First-principles data

Task: estimate the r²SCAN result for the (001) face of intermetallic CoPd2Ni5 (space group Immm) (thickness t = 15.0 Å).
Answer: work function 4.52 eV